1. zinc-blende AlAs [F-43m], In on Al's site, neutral, 1e20 defects/cm³: HSE06 (partly with r²SCAN force constants) + T-matrix and Boltzmann transport (remark: the same calculation in r2SCAN missed its lab check) mode-averaged phonon-defect scattering rate at 0.5 THz with only the interatomic force constants (IFCs) perturbed 0.00094 ns⁻¹, mode-averaged phonon-defect scattering rate at 1 THz with only the interatomic force constants (IFCs) perturbed 0.019 ns⁻¹, mode-averaged phonon-defect scattering rate at 1.5 THz with only the interatomic force constants (IFCs) perturbed 0.18 ns⁻¹, mode-averaged phonon-defect scattering rate at 2 THz with only the interatomic force constants (IFCs) perturbed 1.7 ns⁻¹, mode-averaged phonon-defect scattering rate at 3 THz with only the interatomic force constants (IFCs) perturbed 27 ns⁻¹, mode-averaged phonon-defect scattering rate at 4 THz with only the interatomic force constants (IFCs) perturbed 11 ns⁻¹